When As-site Se in chalcopyrite-ordered Ga2AsSb (1-in-8 replacement) is calculated with SCAN+rVV10 (remark: doubtful: it includes the strain energy of another functional's geometry), the substitution energy is 0.4 eV. We ran HSE06 hybrid DFT on a (110)-oriented surface of cubic MgAuIn (F-43m) (6.8 Å thick film) and found that its calculated band gap is 0.0 eV. We ran SCAN+rVV10 on a nanosheet of rhombohedral CaPS3 (R-3) (2L) and found that its calculated band gap is 3.2 eV. When rhombohedral Ga2ScAlO6 (R3) is calculated with MACE-MPA-0 (machine-learned potential), the bulk modulus is 191 GPa. When monoclinic PtTa2Te6 (C2/m) is calculated with HSE06 hybrid DFT, the density of states within about 0.4 eV of the Fermi level is 0.188 states/eV per atom. When monoclinic AuBiO2 (P21/m) is calculated with SevenNet-0 (machine-learned potential), the formation energy is -0.8 eV per atom. When the (10-10) surface of In6N3PAs2 (P31m) (11.5 Å film) is calculated with r²SCAN+D4, the ionization energy is 4.8 eV. When Fe substituting for Co in SrLaCoH6 (F-43m) (1 in 8) is calculated with DFT (PBEsol), the density of states within about 0.4 eV of the Fermi level is 0.334 states/eV per atom, the spin polarisation near the Fermi level is 7.36 %, the net spin moment of the cell is 3.707 μB and the largest spin moment on one atom is 0.596 μB. We ran DFT (PBEsol) on a neutral O interstitial in AgBiW2O8 (C2/m) (24-atom cell, from the pure elements) and found that its formation energy is 1.2 eV. We ran r²SCAN+SOC on Zr substituting for Ta in TaW7 (P-4m2) (1 in 4) and found that its density of states within about 0.4 eV of the Fermi level is 0.497 states/eV per atom. When Ti-site Mn in monoclinic TiNi2ZnAl4 (C2/m) (1-in-4 replacement) is calculated with HISS, the density of states within about 0.4 eV of the Fermi level is 0.244 states/eV per atom, the spin polarisation near the Fermi level is 7.87 %, the net spin moment of the cell is 1.299 μB and the largest spin moment on one atom is 3.920 μB. When monoclinic Sc3ZrO6 (P21/m) is calculated with HSEsol (remark: doubtful: the k-points may have missed a band edge, or a crossing of bands), the density of states within about 0.4 eV of the Fermi level is 0.046 states/eV per atom. When monoclinic SrCa3Ge2S8 (C2) is calculated with DFT-LDA (remark: doubtful: it includes the strain energy of another functional's geometry), the energy of mixing from Ca2GeS4 and Sr2GeS4 in the Fddd structure is 1.522 meV/atom. We ran DFT (PBEsol) on a neutral missing Se atom (site 2 of 3) in trigonal Cd5HgSe3Te3 (P3m1) (36-atom host supercell, chemical potentials taken from the elemental phases) and found that its formation energy is 2.8 eV. When a neutral F interstitial in MnO2 (Pnnm) (24-atom cell) is calculated with TM, the density of states within about 0.4 eV of the Fermi level is 0.147 states/eV per atom, the spin polarisation near the Fermi level is 23.92 %, the net spin moment of the cell is 0.997 μB and the largest spin moment on one atom is 2.580 μB. When a neutral Sn vacancy (site 2 of 4) in Sn4Ge2STe5 (P3m1) (36-atom cell, from the pure elements) is calculated with DFT-LDA (remark: doubtful: it includes the strain energy of another functional's geometry), the formation energy is 1.3 eV. We ran OFR2 on In2ScAg2Pd (I4/mmm) (remark: doubtful: it includes the strain energy of another functional's geometry) and found that its energy of mixing from In2ScPd3 and In2ScAg3 in the P4/mmm structure is -16.34 meV/atom. When rhombohedral Ta7Mo (R-3m) is calculated with DFT (PBEsol), the lowest optical phonon at the zone centre (negative if imaginary) is 77.80 cm⁻¹. When cubic Ta2WMn (Fm-3m) is calculated with GAM, the Poisson's ratio (Hill average) is 0.285. When Ba4Ca5Se3Te6 (C2) is calculated with HSE06 hybrid DFT, the formation energy is -2.0 eV per atom. When a neutral missing Sn atom (site 1 of 2) in trigonal Pb3TiSn2O9 (P3m1) (30-atom supercell) is calculated with vdW-DF (remark: doubtful: the moment doesn't fit the electron count, so bands are partly filled on this k-mesh), the net spin moment of the cell is 2.502 μB and the largest spin moment on one atom is 0.762 μB. We ran AM05 on the (100) surface of Cr3Al4 (I4/mmm) (6.0 Å film) (remark: doubtful: it includes the strain energy of another functional's geometry) and found that its surface energy is 2.5 J/m². When Cu2CdGeSe4 (Pmn21) is calculated with DFT-LDA (remark: doubtful: it includes the strain energy of another functional's geometry), the formation energy is -0.2 eV per atom. When O-site P (2-fold site) in monoclinic NaInGe2O6 (C2/c) (1-in-24 replacement) is calculated with r2SCAN meta-GGA, the substitution energy is 5.3 eV.